DFT results

compound; symmetry; system; functional; remark; result
AlTi2C; No. 194; diffusion of interstitial Cl; PBEsol on rescaled r2SCAN geometries; "not checked against measurements; a lower path may have been missed"; "migration barrier for diffusion in three dimensions (without zero-point energy) 4.74 eV; migration barrier for diffusion in three dimensions (with zero-point energy from r2SCAN) 4.73 eV"
gaseous Ga2(C7H13N2)2(Me)4 (C7H13N2 has SMILES CC(C)[N-]C1=NCCC1); -; from the crystal with space group P21/c, Z = 2 per primitive cell, hypothetical packing taken from the Al analogue; rev-vdW-DF2; -; lowest harmonic wavenumber 8 cm-1
ordered Hf0.5Zr0.5O2; No. 7; N dopant on an O site (N_O), initially on an O site coordinated by 2 Hf + 2 Zr (mean bond 2.19 Å), after trapping an electron on an O site with 2 Hf + 2 Zr (mean bond 2.19 Å), magnetic moment 0 μB for q = +5 and 1 μB for q = +4, q = +4 in its metastable geometry; DD-r2SCAN; "it has rearranged away from the named sites; one charge is never the lowest (negative U); an unsure charge correction; a lower structure may be missing; such values missed their lab check"; "vertical emission energy if radiative (electron capture at charge +5) 0.82 eV; vertical photoionization energy (electron release from charge +4) 3.51 eV"
diamond cubic Si; -; Au-Na pair (Au_Si–Na_i), charge -1, spin 1/2, about C1 symmetry, nucleus: Au with 4 Si at 2.33 to 2.50 Å and 1 Na at 2.57 Å, part of the defect, 2.5 Å from the atom with the most spin; PBEsol on HSE06 geometries; -; net spin on the atom (in its Voronoi cell) 0.155 electrons
HfC; Fm-3m; Li migration by the vacancy mechanism, on Hf's site, paired with a vacancy of Hf; RPBE on r2SCAN geometries; the same calculation in r2SCAN missed its lab check; activation energy of diffusion at a fixed vacancy concentration 2.27 eV
InGaZnO4 in the R3m structure with 2.78% Br occupancy of the O positions (dopant density 1.4×10²¹ cm⁻³); -; Ga and Zn in separate layers, periodic neutral dopants, site beside 1 Ga and 3 Zn, undoped r2SCAN lattice, site symmetry m, no SOC; LAK on r2SCAN geometries; the same calculation in HSE06 missed its lab check; "optical effective mass along c (undoped host with as many electrons in rigid bands) 0.518 m_e; optical effective mass perpendicular to c (undoped host with as many electrons in rigid bands) 0.444 m_e"
rock salt MgO; -; Pb dopant on a Mg site (Pb_Mg), +2 charge state, 1 × 10²⁰ defects per cm³, excluding phonon scattering by free carriers; r2SCAN + T-matrix and Boltzmann transport; this method missed its lab check on dopants that give free carriers; lattice thermal conductivity at 300 K (with only the defect's mass change) 41.3 W/(m K)
clean Si0.5Ge0.5(100)-p(2×2) surface with buckled dimers; -; one impact of a neutral 15 eV Ar atom, normal incidence, aimed at a point 0.1 Å from the middle of the widest gap between the top atoms, trajectory passing 0.51 Å from a Ge atom 2.9 Å below the top and 1.52 Å from a Ge atom 4.3 Å below the top, slab at 0 K, depth measured down from the host's highest atom, negative above it; r2SCAN molecular dynamics; one trajectory, not a mean; "gain in potential energy (at 1.3 fs) -0.03 eV; gain in potential energy (at 8.9 fs) 0.01 eV; gain in potential energy (at 16.6 fs) 0.30 eV; gain in potential energy (at 24.4 fs) 1.34 eV; gain in potential energy (at 32.7 fs) 4.28 eV; gain in potential energy (at 45.8 fs) 9.99 eV"